First-principles data

| Compound | Space group | Case | Theory | Remark | Result |
|---|---|---|---|---|---|
| OH-terminated α-cristobalite SiO2(101) with 4.9 single Si-OH groups per nm² | - | band of the O-H stretch of hydrogen-bonded OH bonded to Hf and Si (one mode per cell) at the reacting site after the step O-H* + HfCl4 → O-HfCl3* + HCl, 1.6 nm² surface cell | PBEsol | such values missed their lab check in r2SCAN+rVV10; the product may have lower forms | ν̃_harm 3267 cm⁻¹ |
| gaseous TaCl5(CO) | - | name: carbonylpentachlorotantalum | ωB97M-V//ωB97X-D3(BJ) | not checked against measurements | ionization energy (adiabatic) 10.08 eV; vertical electron affinity EA_v 2.41 eV; EA_ad 2.90 eV; VDE of the anion 3.43 eV |
| low-density amorphous structure of InGaZnO4 at 5.24 grams per cubic centimetre | - | Zn atom (bonded to 4 O; to 5 O without the defect; 2.26 Å from the defect) at an O vacancy (charge +2; the missing O was bonded to 2 In and 2 Zn; nearest metals Zn at 2.3 Å, Zn at 3.1 Å, In at 3.1 Å and In at 3.2 Å) | r2SCAN | such values missed their lab check; a learned potential made the glass | electric quadrupole interaction constant C_Q(⁶⁷Zn) 29.0 MHz; η_Q 0.39 |
| monoclinic HfO2 | P21/c | interstitial H next to interstitial O, charge +1, at a 3-fold site of O, C1 symmetry, atom: the defect's H, with 1 O and 1 Hf as neighbours | r2SCAN | - | maximum eigenvalue of the atom's 3×3 on-site Hessian block (all other atoms frozen) 43.5 eV/Å²; middle eigenvalue of the on-site force-constant matrix with all other atoms held fixed 2.83 eV/Å²; on-site force constant along the softest direction (all other atoms fixed) 2.38 eV/Å²; harmonic ZPE(H) − ZPE(D) 90 meV |
| the second transition state in the aqueous cleavage of the Ga-O bond of Ga(OH)2(H2O)-OSi(OH)3 (a cluster model of a silicate of Ga) by HF2⁻ | - | 3 further explicit waters, etchant at 1 mol/L, a path on which the metal first binds the new group; at this point: Ga-F forms | ωB97M-V/SMD//B3LYP-D4 | - | Wiberg bond order between the central Ga and the leaving O 0.60; central Ga atomic charge (IAO) 1.39 e; leaving O atom charge (IAO) -1.01 e; Ga-F Wiberg bond order (forming bond) 0.12 |
| N2H4 adsorbed on the clean W(110) surface | - | molecularly adsorbed at 0.88 per nm² | vdW-DF2 | the same calculation in r2SCAN+rVV10 missed its lab check | electronic adsorption energy ΔE_ads, exothermic negative -1.29 eV |
| amorphous Al2O3 with 7.2 OH/nm² | - | inhibitor layer of methanesulfonic acid (bound by MeSO3H + OH* → CH3SO3* + H2O), surface cell area 1.11 nm² | r2SCAN+rVV10 | this method missed its lab check on layers' densities and losses; one patch of a glass that a learned potential made; the slab has a lower form | coverage at saturation, defined by site exhaustion or by further molecules gaining over 1.0 eV less than the first 3.6 molecules per nm² |
| N2H4 adsorbed on the Ru(10-15) surface | - | - | r2SCAN+rVV10//rev-vdW-DF2 | the same calculation in rev-vdW-DF2 missed its lab check | adsorbate binding energy (negative = attractive) -2.25 eV; energy of formation from NH3(g) and H2(g) -0.20 eV |
| cubic CdTe | - | H interstitial (H_i), most stable configuration of each charge state | HSE06 | not checked against measurements | change in charged-state formation energy at E_F = VBM, q = -1, hydrostatic ΔV/V = -1.5% -2 meV; change in charged-state formation energy at E_F = VBM, q = -1, hydrostatic ΔV/V = +1.5% -4 meV; strain-induced change in formation energy of the defect in charge state -1 with the Fermi level at the valence band maximum, most favourable orientation, (001) biaxial strain of -2% -67 meV; strain-induced change in formation energy of the defect in charge state -1 with the Fermi level at the valence band maximum, most favourable orientation, (001) biaxial strain of +2% -98 meV; change in defect formation energy at -1% strain under uniaxial stress along [110] for charge state -1, most favorable orientation, Fermi level at the VBM -58 meV; change in defect formation energy at +1% strain under uniaxial stress along [110] for charge state -1, most favorable orientation, Fermi level at the VBM -35 meV |
| gaseous tris(dimethylamido)bismuth (Bi(NMe2)3) | - | N atom (bonded to 2 C and Bi; one of 3 alike), isolated, in vacuum | RPBE ΔSCF on r2SCAN+rVV10 geometries | its lab check passed, but lacked some of these elements | N 1s binding energy (referenced to the vacuum level, calibrated to one measured line) 402.95 eV; shift in N 1s core ionisation energy relative to nitrogen attached to 3 H in NH3 gas -2.57 eV |
| Ta(NH2)I* on the N-terminated ε-TaN(10-11) surface | - | - | optB88-vdW//rev-vdW-DF2 | the same calculation in rev-vdW-DF2 missed its lab check | energy of formation from Ta(s), HI(g), NH3(g) and H2(g) -3.39 eV |
| an isolated pair of neutral Sr and Nb atoms | - | lowest electronic state found, head-on collision, by centre-of-mass energy | scalar-relativistic LDA | not checked against measurements | r_min at 1000 eV 0.646 Å; r_min at 3000 eV 0.4632 Å |
| CaF2-type CoSi2 | - | vacancy-mediated As diffusion on the Si sublattice, path: the lowest for long-range travel | PBEsol | a rival form or path lies close; not checked against measurements | lowest principal value of the migration dipole tensor, P_saddle − ⟨P_ground⟩ with the ground state averaged over its orientations (positive when it dilates the lattice) -3.7 eV; intermediate principal component of the activation elastic dipole, saddle point minus orientation-averaged ground state (positive if it expands the crystal) -2.2 eV; largest principal value of the saddle-point elastic dipole tensor relative to the orientationally averaged ground-state dipole tensor (positive for lattice expansion) 16.1 eV |
| Cu(111) (clean surface) | - | ordered monolayer of the thiol C18H38S (R-SH → RS* + ½ H2, R = octadecyl), 3.64 molecules/nm², 1 per cell | BEEF-vdW on rev-vdW-DF2 geometries | not checked against measurements | work function of the bare surface 4.99 eV |
| TaCl5 | C2/m, #12 | - | optB88-vdW//rev-vdW-DF2 | has imaginary modes; on a k-mesh that can miss the band edges | calculated band gap 2.67 eV |
| Hf0.5Zr0.5O2 in the polar orthorhombic Pca2_1 structure with La replacing 6.25% and Al replacing 6.25% of the cations, charge-balanced by vacancies on 3.12% of the O sites | - | zero stress, one Hf14Zr14La2Al2O62 special quasirandom structure (SQS) | PBEsol | not checked against measurements; the polar phase is strongly distorted | average high-frequency dielectric constant ε_∞ 5.14 |